Computed values

Within r²SCAN, SrNbO2 (strontium niobium oxide) (space group R-3) is found to have a formation enthalpy of -2.4 eV atom⁻¹. Within r²SCAN, SrRu2O4 (strontium ruthenium oxide) (space group Cmmm) is found to have a formation enthalpy of -1.6 eV atom⁻¹. the Pa-Co compound PaCo2 (space group I4_1/amd) was studied in r²SCAN, where its formation enthalpy equals 0.0 eV atom⁻¹. Within r²SCAN, Sr2RuIO6 (space group P-1) is found to have a formation enthalpy of -1.8 eV atom⁻¹. ScGeBO5 (space group P6_3/mmc) was studied in r²SCAN, where its formation enthalpy equals -2.4 eV atom⁻¹. Within r²SCAN, BaZnPtTe3 (barium zinc platinum telluride) (space group Pnma) is found to have a formation enthalpy of -0.9 eV atom⁻¹. La2FeS4 (lanthanum iron sulfide) (space group P-1) was studied in r²SCAN+rVV10, where its formation enthalpy equals -1.9 eV atom⁻¹. Within r²SCAN, YAg3PdO4 (yttrium silver palladium oxide) (space group P1) is found to have a formation enthalpy of -1.2 eV atom⁻¹. CaS2 (calcium sulfide) (space group Pa-3) was studied in r²SCAN, where its formation enthalpy equals -1.6 eV atom⁻¹. SrIn2Ge2As2 (space group R-3m) was studied in r²SCAN+rVV10, where its formation enthalpy equals -0.5 eV atom⁻¹. KMnFe4O8 (potassium manganese iron oxide) (space group P2_1/c) was studied in r²SCAN+U, where its formation enthalpy equals -1.7 eV atom⁻¹. Within r²SCAN, LiNbO3-type LiOsO3 (space group R3c) is found to have a formation enthalpy of -1.5 eV atom⁻¹. Within PBE0, β-cristobalite SiO2 (space group I-42d) is found to have a formation enthalpy of -2.9 eV atom⁻¹. As measured, SiO2 (phase not stated) has a formation enthalpy of -911 kJ/mol. Within r²SCAN, MnFe2P3 (space group Pnma) is found to have a formation enthalpy of -0.5 eV atom⁻¹. NaBaWMoO6 (space group F-43m) was studied in r²SCAN+U, where its formation enthalpy equals -2.5 eV atom⁻¹. Ag2PtMoTe6 (silver platinum molybdenum telluride) (space group P-3) was studied in r²SCAN+rVV10, where its formation enthalpy equals -0.2 eV atom⁻¹. ZnFeAl2Te6 (space group P2) was studied in r²SCAN+rVV10, where its formation enthalpy equals -0.4 eV atom⁻¹. AgVF7 (silver vanadium fluoride) (space group Imma) was studied in r²SCAN, where its formation enthalpy equals -2.4 eV atom⁻¹. FeN (iron nitride) (space group P4_2/mnm) was studied in r²SCAN, where its formation enthalpy equals -0.1 eV atom⁻¹. Within r²SCAN, NaZnAl2N3 (sodium zinc aluminum nitride) (space group C2/m) is found to have a formation enthalpy of -0.9 eV atom⁻¹. LaPtNbO6 (lanthanum platinum niobium oxide) (space group P2_1/c) was studied in HSE, where its formation enthalpy equals -2.3 eV atom⁻¹. Within r²SCAN, YNiRuIrPdZn (space group Cm) is found to have a formation enthalpy of -0.5 eV atom⁻¹. Within r²SCAN, Sr3BiO5 (strontium bismuth oxide) (space group P1) is found to have a formation enthalpy of -2.4 eV atom⁻¹. SrCu3SbO5 (space group Pmmm) was studied in r²SCAN, where its formation enthalpy equals -1.3 eV atom⁻¹. Within r²SCAN+rVV10, SiSe (space group P-1) is found to have a formation enthalpy of -0.3 eV atom⁻¹. Within r²SCAN, Al2HfN3 (aluminum hafnium nitride) (space group P4_2/mmc) is found to have a formation enthalpy of -1.4 eV atom⁻¹. Ba7Lu3Bi5O24 (barium lutetium bismuth oxide) (space group P2_1/m) was studied in r²SCAN, where its formation enthalpy equals -2.4 eV atom⁻¹. Within r²SCAN+rVV10, Gd2IrO5 (gadolinium iridium oxide) (space group P4/ncc) is found to have a formation enthalpy of -2.7 eV atom⁻¹. Within r²SCAN+U, CrMo2F9 (chromium molybdenum fluoride) (space group Cmcm) is found to have a formation enthalpy of -2.9 eV atom⁻¹. Nb3MoO8 (space group Cm) was studied in r²SCAN+U, where its formation enthalpy equals -2.7 eV atom⁻¹. Within r²SCAN, ZrSi3 (zirconium silicide) (space group Pmma) is found to have a formation enthalpy of -0.5 eV atom⁻¹. Within r²SCAN, ZnNbF6 (zinc niobium fluoride) (space group P2_1/c) is found to have a formation enthalpy of -3.0 eV atom⁻¹.